r2SCAN meta-GGA run on CoFe [Imma], (001) surface, 11.9 Å film finished: density of states within about 0.2 eV of the Fermi energy = 0.519 states/eV per atom, DOS spin polarization near E_F = -55.40 %, largest atomic spin magnetic moment = 3.083 μB
DFT-LDA run on rhombohedral CdCl2 (cadmium dichloride) [R-3m], 2D sheet, 3 ML finished: electron affinity (EA) = 4.67 eV
PET-OMat-S+D3(BJ) (machine-learned potential) run on Sn2Pt2S7Se [Cm], sheet, 2 layers finished: cleaving energy = 0.38 J/m2
PET-OMat-S (machine-learned potential) run on Ag3Cu5O4 [P2/m], neutral Ag vacancy (site 2 of 3), 24-atom cell, from the pure elements finished: formation enthalpy = 0.34 eV